DFT results

Ti4MnRh3 [P4/mmm], (110) surface, 6.3 Å film
functional: DFT (r2SCAN)
mean nearest-neighbour distance: 2.549 Å
slab thickness d between the centres of the outermost atoms: 4.548 Å
minimum atomic pair distance r_min: 2.428 Å

HfMg2O4 [Fd-3m, no. 227], point defect Vac_Mg (q = 0), periodic cell with 28 atoms
functional: rMS-RPBEl
total spin moment ms of the cell: 2 Bohr magnetons
max. atomic spin moment ms: 0.376 Bohr magnetons

ScAuCuGa [F-43m]
functional: DFT (PBEsol)
electronic DOS in a window of about ±0.4 eV centered on the Fermi energy: 0.360 states/eV per atom

Ba2CuO3 [Immm], Al substituting for Cu, 1 in 5
functional: HISS
remark: doubtful: the average over energy may be far from the value at the Fermi level itself, and can even change the other way
electronic DOS in a window of about ±0.4 eV centered on the Fermi energy: 0.094 states/eV per atom

TaW2N3 [P3m1]
functional: DFT (PBEsol)
lattice parameter a: 2.968 Å
cell parameter along the c axis: 18.80 Å

CuNpOP [P4/nmm, no. 129], point defect Cu_P (q = 0), 32-atom cell, chemical potentials of the pure elements
functional: vdW-DF2
remark: doubtful: it includes the strain energy of another functional's geometry
energy of formation: 1.03 eV

Ac4AgCu3O4S3Se [Cm, no. 8]
functional: MACE-MPA-0 (machine-learned potential)
highest Γ-point phonon frequency of the simulation cell: 475.7 cm⁻¹
E_mix (ref. Ac4Cu4O4SeS3 and Ac4Ag4O4SeS3, both I4mm): 7.107 meV/atom

(110)-oriented HfNbSnTi surface [P4mm, no. 99], 12.3 Å thick film
functional: DFT (PBEsol)
surface energy: 1.70 J/m²

B2 CuPd [Pm-3m, no. 221]
functional: hybrid DFT (HSE06)
remark: doubtful: the average over energy may be far from the value at the Fermi level itself, and can even change the other way
electronic DOS in a window of about ±0.4 eV centered on the Fermi energy: 0.418 states/eV per atom

(001)-oriented FNSr2 surface [Fd-3m, no. 227], 10.6 Å thick film
functional: DFT (PBEsol)
ionization potential: 2.53 eV

(010)-oriented Mo3Ta3W2 surface [Immm, no. 71], 6.7 Å thick film
functional: DFT (PBEsol)
E_vac − EF: 4.78 eV

AsAuSn [C2, no. 5]
functional: MACE-MPA-0 (machine-learned potential)
lowest optical-branch frequency at the BZ center (negative for an imaginary mode): 46.97 cm⁻¹

Pt2PdNi4 [R3m], (11-20) surface, 5.3 Å film
functional: DFT (PBEsol)
surface energy: 2.29 J/m²

(100)-oriented Ba2Bi2SY2 surface [I4/mmm, no. 139], 7.7 Å thick film
functional: DFT (PBEsol)
E_vac − EF: 2.84 eV

Ca3Zn3Cd [Imm2]
functional: DFT (r2SCAN)
polycrystalline shear wave velocity: 2.080 km s⁻¹
Debye characteristic temperature from elastic data: 235.3 K

BiO3Y [C2/c, no. 15], point defect Sn_Bi, substituted fraction x = 1/8
functional: DFT (PBEsol)
ΔE_sub: 0.36 eV